Calculated properties

formula; symmetry; case; theory; result
AuScS2; R-3m; on the lattice of AuAlS2; DFT-LDA; calculated band gap 0.16 eV
monoclinic Lu2SiO5; No. 15; -; HSE06 hybrid DFT; lowest optical phonon at the zone centre (negative if imaginary) 81.59 cm⁻¹